Simulation summary

Task: estimate the HSE result for Pt on Al's site in InAl7N8 [Cm] (an ordered alloy, on the 2a site with 4 N neighbours at a mean 1.91 Å).
Answer: distance from the Pt atom to its nearest neighbour, N (charge -1) 2.13 Å, displacement of the Pt atom from the lattice site (charge -1) 0.14 Å, distance from the Pt atom to its nearest neighbour, N (charge -2) 2.06 Å, displacement of the Pt atom from the lattice site (charge -2) 0.48 Å, distance from the Pt atom to its nearest neighbour, N (charge -3) 2.08 Å and displacement of the Pt atom from the lattice site (charge -3) 0.71 Å